| Crystal | Symmetry | System | Method | Remark | Result | experiment |
|---|---|---|---|---|---|---|
| Sc₃Cu₆Ga₅ | #12 | neutral Scᵢ center, 28 atoms per supercell | DFT (PBEsol) | - | density of states within about 0.4 eV of the Fermi level 0.454 states/eV per atom | - |
| Ni3AuSb8 | R-3 | neutral Sb-on-Ni antisite, 48-atom cell, from the pure elements | PET-OMat-S (machine-learned potential) | - | defect formation energy 1.49 eV | - |
| zinc-blende ZnTe | - | (110) face, 17.1 Å thick film | optB86b-vdW | doubtful: it includes the strain energy of another functional's geometry | surface energy 0.42 J/m2 | surface energy 0.56 J/m² ((110) face, fracture energy, fracture experiments) |
| KAuCdSe₂ | #2 | Ca_K center, site fraction 1/6 | hybrid DFT (HSE06) | doubtful: it includes the strain energy of another functional's geometry | substitution energy 0.51 eV | - |